Simulation summary

Ca1 N3 Ti2 [Immm] / r2SCAN meta-GGA / formation enthalpy: -1.71 eV/atom
tungstenite (WS<sub>2</sub>) [P6<sub>3</sub>/mmc] / r2SCAN+rVV10 / formation enthalpy: -0.92 eV/atom; vs experimental value: formation enthalpy -259.4 kJ/mol, or -0.8962 eV/atom (C7, 298.15 K)
chalcopyrite AgAlS<sub>2</sub> [I-42d] / HSE06+D3 / formation enthalpy: -0.88 eV/atom
Hg1 Tm2 [Pnma] / r2SCAN+rVV10 / formation enthalpy: -0.50 eV/atom
Hg2 Mg1 S3 [Imm2] / r2SCAN+rVV10 / formation enthalpy: -0.67 eV/atom
S5 Sn2 Tl2 [C2/c] / r2SCAN+rVV10 / formation enthalpy: -0.51 eV/atom
La1 Se4 Y3 [R-3m] / r2SCAN+rVV10 / formation enthalpy: -2.10 eV/atom
Sc2 Se1 Si1 [I4<sub>1</sub>/amd] / r2SCAN meta-GGA / formation enthalpy: -1.32 eV/atom